Calculated properties

At the LAK on r²SCAN geometries level, an O atom (bonded to 1 In and 3 Ga; 3.68 Å from the defect) at interstitial H (charge +1; as a hydroxyl; nearest metals Ga at 2.4 Å, Ga at 2.5 Å, Ga at 2.9 Å, Ga at 2.9 Å and In at 3.4 Å) in a-InGaZnO (In:Ga:Zn = 2:3:1) (remark: such values missed their lab check; a learned potential made the glass) shows a quadrupole coupling C_Q of ¹⁷O of 2.81 MHz.
At the DFT-r2SCAN level, an O atom (bonded to 4 Zn at 1.92 to 2.01 Å) in amorphous In-Zn oxide (In:Zn = 1:1) (defect-free, quenched sample 5) (remark: such values missed their lab check; a learned potential made the glass) shows a quadrupole coupling C_Q of ¹⁷O of -2.72 MHz and a field-gradient asymmetry η of 0.57.